When trigonal Ba-Ca-Au-Ag compound BaCaAu₂Ag₂ in P3̄m1 is calculated with DFT (PBEsol), the density of states N(E) averaged over approximately EF ± 0.2 eV is 0.337 states/eV per atom, the arithmetic mean of the Voigt and Reuss shear moduli is 20.38 GPa, the Young's modulus E in the Hill approximation is 54.44 GPa, the C11 is 104.7 GPa, the C12 is 69.54 GPa and the C13 is 28.34 GPa.